Computed values

revPBE+D3(BJ) predicts that an atomically thin sheet of ordered SbCl₁.₅I₁.₅ (P31m) (1-layer slab) has a calculated band gap of 2.5 eV.
HSE06@PBE predicts that the (001) surface of scheelite SrWO4 (I41/a) (8.9 Å film) has a calculated band gap of 6.2 eV.
HSE06 hybrid DFT gives an atomically thin sheet of ordered HfS₀.₇₅Se₁.₂₅ a calculated band gap of 1.4 eV.
HSE06@PBE predicts that the (100) surface of In2TeS (Pmn21) (8.4 Å film) has a calculated band gap of 1.4 eV.